Calculated properties

At the SCAN+rVV10 level, Sn₇Si (I4̄2m) shows a mean atomic volume of 25.9 Å3/atom.
At the HSE level, Ti₄Te₃Se (C2) shows a mean atomic volume of 19.7 Å3/atom.
At the DFT-LDA level, CoAsO₄ (C2/m) (P = 6 GPa) shows a mean atomic volume of 9.1 Å3/atom.
According to GGA-PBEsol, K₃TeH (Pm3̄m) has a mean atomic volume of 29.6 Å3/atom.
According to SevenNet-l3i5 (machine-learned potential), MoV₂TaO₆ (R3) (P = 2.5 GPa) has a mean atomic volume of 11.8 Å3/atom.
At the PET-OMAD-S+D3(BJ) (machine-learned potential) level, Zn₃Mg₂O₅ (I4/mmm) (under biaxial strain of +3% in the (001) plane) shows a mean atomic volume of 9.7 Å3/atom.
According to HSE, AuAg4Sn (C2/m) has a mean atomic volume of 18.6 Å3/atom.
At the SCAN+rVV10 level, Mg3ZnO4 (Pmmm) (at 12 GPa) shows a mean atomic volume of 8.7 Å3/atom.
At the PET-OMAD-S (machine-learned potential) level, Al₂CuW (P4/mmm) shows a mean atomic volume of 13.8 Å3/atom.
According to r2SCAN+D3(BJ)+SOC, PdCuIn2 (P-3m1) has a mean atomic volume of 19.1 Å3/atom.
According to r2SCAN-L, HfK₂TeO₆ (Fm3̄m) has a mean atomic volume of 12.9 Å3/atom.
According to SCAN, Ir₂HfSc₂ (P3̄m1) has a mean atomic volume of 19.2 Å3/atom.